DFT results

At the TM level, the (110) surface of RuWO5 (Amm2) (5.4 Å film) shows a VBM depth below vacuum of 6.39 eV.